* Nd2PrLaO4Se3 [Amm2]: r2SCAN mean atomic volume 20.5 Å3/atom
* CuGaNiPt [Pmmm]: r2SCAN mean atomic volume 12.7 Å3/atom
* Rb3H6TeO6Cl3 [R-3c]: r2SCAN mean atomic volume 17.1 Å3/atom
* Mn$_{4}$Ni$_{15}$Sb [P4/mmm]: r2SCAN mean atomic volume 11.5 Å3/atom
* InCrCl4 [C2/c]: r2SCAN+U+rVV10 mean atomic volume 26.1 Å3/atom
* O$_{12}$Se$_{3}$WY$_{2}$ [P-1]: r2SCAN mean atomic volume 13.2 Å3/atom
* Ga$_{2}$Pt$_{2}$Sc [P2$_{1}$/m]: r2SCAN mean atomic volume 17.4 Å3/atom
* Li4FeN2 [P-1]: r2SCAN mean atomic volume 12.0 Å3/atom
* AgAl$_{3}$Ca [Cmcm]: r2SCAN mean atomic volume 20.4 Å3/atom
* C$_{20}$H$_{28}$Br$_{2}$N$_{8}$ [P-1]: r2SCAN+rVV10 mean atomic volume 9.1 Å3/atom
* CuGaInZr [Pmmm]: r2SCAN mean atomic volume 17.7 Å3/atom
* Ni$_{2}$Pd$_{9}$Pt [P4/mmm]: r2SCAN mean atomic volume 14.4 Å3/atom